Formula, System, Method, Remark, Result
5-layer stack of MoS2 in AbA BcB CbC BcB CaC stacking, "sites lettered from the bottom, anions in capitals", r²SCAN+rVV10, not checked against measurements, conduction band minimum relative to the vacuum above (at K) -4.494 eV; share of the conduction band minimum on layer 1 from the bottom 100 %; share of the conduction band minimum on layer 2 from the bottom 0.00 %; share of the conduction band minimum on layer 3 from the bottom 0.00 %; share of the conduction band minimum on layer 4 from the bottom 0.00 %; share of the conduction band minimum on layer 5 from the bottom 0.00 %
multilayer WS2 with 5 layers in AbA–BcB–AbA–BcB–AbA registry, "sites lettered from the bottom, anions in capitals", r²SCAN+rVV10, not checked against measurements, conduction band minimum relative to the vacuum above (at 0.53 of the way from Γ to K) -4.030 eV; share of the conduction band minimum on layer 1 from the bottom 10 %; share of the conduction band minimum on layer 2 from the bottom 21 %; share of the conduction band minimum on layer 3 from the bottom 38 %; share of the conduction band minimum on layer 4 from the bottom 21 %; share of the conduction band minimum on layer 5 from the bottom 10 %